Simulation summary

Task: estimate the HSE result for Al3In2P2Sb3 [Cm, monoclinic].
Answer: computed minimum direct band gap 1.493 eV